DFT results

1. Al3Co4Fe (P4/mmm), (110) face, film thickness 4.0 Å: PBEsol+SOC work function 4.75 eV
2. GePtSi2Zr2 (Pmn21), (100) face, film thickness 6.0 Å: HSE06 work function 4.17 eV